4H-SiC (space group P63mc), Rh on Si's site, 4H polytype, charge -2, spin 3/2, on the hexagonal site of Si, about C3v symmetry, nucleus: Si with 4 C at 1.82 to 1.90 Å, 3.07 Å from the atom with the most spin, mean of 6 alike
functional: HSE06
remark: the isotropic part lacks core polarization
isotropic ²⁹Si hyperfine coupling a: -3.04 MHz
axial ²⁹Si hyperfine coupling b (A∥ = a + 2b): 0.21 MHz

the reaction Si3H8* → SiH3SiH2SiH2* + H* on Si-terminated NiSi2(111) precovered with 8.7 Cl per nm², 1.15 nm² cell
functional: harmonic transition-state theory on rev-vdW-DF2
remark: this method missed its lab check on clean surfaces' barriers; the surface itself rearranges; the layer rearranges into a higher form than its reference, and a lower one may exist
log10 of the forward rate constant in s⁻¹ (200 °C): -4.4
log10 of the forward rate constant in s⁻¹ (300 °C): -1.6
log10 of the forward rate constant in s⁻¹ (400 °C): 0.4
log10 of the backward rate constant in s⁻¹ (300 °C, per site at unit coverages): 6.8
log10 of the reaction probability per collision from the gas (300 °C, if the layer doesn't block it): -14.9

IGZO (space group No. 10), complex formed by N substituting for O and Mg substituting for Zn, cation-ordered structure, O site coordinated by 2 Ga + 2 Zn, average distance 1.99 Å, total magnetic moment 2 μB for q = +3 and 1 μB for q = +2, metastable configuration for q = +3
functional: r²SCAN
remark: one charge is never the lowest (negative U); the pair isn't bound at some charges; one charge would lose its carrier to a band
mass-weighted displacement ΔQ between the charge states (+3/+2): 3.02 amu^½ Å
largest displacement of an atom between the charge states (+3/+2): 0.17 Å

an extra F atom in amorphous Al60Ti40, in one cell, at the highest saddle of the easiest endless path, with nearby atoms Al 1.91, Al 1.99, Ti 2.09 Å away, without zero-point energy
functional: RPBE on rescaled r2SCAN geometries
remark: not checked against measurements; for H in metallic glasses such barriers are mostly above the measured ones; a learned potential made the glass
activation energy of permeation (per atom, from F2 gas): -1.74 eV
activation energy of diffusion: 1.37 eV